Simulation summary

According to r2SCAN + spin-orbit coupling, holes in the valence band of Ca2Ti2SnO8 in C2/m, No. 12 has a 600 K Seebeck coefficient when doped to 1e+18 carriers per cubic centimeter of 842 uV/K, a 600 K Seebeck coefficient when doped to 1e+19 carriers per cubic centimeter of 644 uV/K, a 600 K Seebeck coefficient when doped to 1e+20 carriers per cubic centimeter of 446 uV/K and a 600 K Seebeck coefficient when doped to 1e+21 carriers per cubic centimeter of 249 uV/K.